Within DFT-r2SCAN, Mg41Ce5 (I4/m) is found to have an occupation n_5d per Ce atom of 3.1, a band center ε_5d − E_F of occupied Ce states of -1.22 eV, an occupation n_4f per Ce atom of 1.1 and a band center ε_4f − E_F of occupied Ce states of -0.64 eV. AlGaFe (Pmmm) was studied in DFT-r2SCAN, where its occupation n_3d per Fe atom equals 7.0, its band center ε_3d − E_F of occupied Fe states equals -2.61 eV, its occupation n_4s per Ga atom equals 1.1, its band center ε_4s − E_F of occupied Ga states equals -7.25 eV, its occupation n_4p per Ga atom equals 2.2 and its band center ε_4p − E_F of occupied Ga states equals -4.08 eV. Ga10Sr3GeO20 (C2/m) was studied in DFT-r2SCAN, where its occupation n_4p per Ge atom equals 0.9, its germanium 4p band centre (filled states only, valence band top at zero) equals -4.02 eV, its occupation n_2p per O atom equals 5.0 and its oxygen 2p band centre (filled states only, valence band top at zero) equals -2.09 eV. Zn2Au4AgCu (R-3m) was studied in DFT-r2SCAN, where its occupation n_3d per Zn atom equals 10 and its band center ε_3d − E_F of occupied Zn states equals -7.73 eV.